First-principles data

At the MACE-MPA-0 (machine-learned potential) level, HfO₄V (P2/c) shows a G_H of 78.63 GPa, a VRH-averaged elastic modulus E of 202.9 GPa, a Voigt-Reuss-Hill Poisson ratio ν_VRH of 0.290, a polycrystalline longitudinal elastic wave velocity v_l of 5.917 km/s, a S-wave velocity of the polycrystalline material of 3.217 km/s and a Θ_D (elastic) of 485.1 K.